First-principles data

CrCoS2Br2 (Pmm2), 2D sheet, 1L
functional: r2SCAN meta-GGA
ionization energy: 6.35 eV

Y2CSe (R-3m), (11-20) surface, 3.7 Å film
functional: DFT (PBEsol)
ionization energy: 3.38 eV